* Mg2TeO5 (C2/c, no. 15), neutral magnesium antisite on the tellurium site, 48-atom cell, from the pure elements: HSE06 hybrid DFT defect formation energy 3.55 eV
* B1 KH, neutral missing hydrogen atom, 32-atom cell: r2SCAN meta-GGA net spin magnetic moment per cell 1 μB, maximum site-projected spin moment 0.014 μB
* Ti5TaRu6 (Immm): DFT (PBEsol) (remark: doubtful: the average over energy may be far from the value at the Fermi level itself, and can even change the other way) density of states N(E) averaged over approximately E_F ± 0.4 eV 0.461 states/eV per atom
* Y2Pt6Al, (001)-oriented film, about 12 Å thick (on the ordered crystal's own axes): r2SCAN meta-GGA workfunction 4.61 eV